First-principles data

Ti₄CoCuAl₄ [Amm2] by hybrid DFT (HSE06) => average volume per atom 14.7 Å^3/atom
ZnHfF6 [R-3] by r2SCAN+D3(BJ) (remark: doubtful) => hole effective mass (harmonic mean over directions) 2.018 m₀
Mo2CrMn3 [R-3m], -0.5% biaxial strain in the (0001) plane by MS-PBEl => electronic density of states near the Fermi level (within about 0.2 eV) 1.329 states/eV per atom, energy relative to the unstrained structure 1.014 meV/atom, mean in-plane stress (negative in compression) -2.267 GPa
ordered LiIn₀.₅Al₀.₅Se₀.₅S₁.₅ [P1] by DFT-PBEsol => calculated bandgap 2.63 eV
GaMoO₄F [P4/nmm] by HSE06+BSE => Eb (lowest direct exciton) 1.620 eV, E_opt (first bright exciton) 3.813 eV, refractive index at λ = 589 nm from the Bethe–Salpeter equation 1.927
Al₄TiSnO₁₀ [Amm2] by PBE0-1/3 => bulk modulus B0 203 GPa
Sr2ZrO3F2 [P4/nmm], on the lattice of Sr2TiO3F2 by HISS => calculated smallest direct gap 6.708 eV
WTiSi₂ [P4mm] by LAK => formation energy from the elements -0.24 eV per atom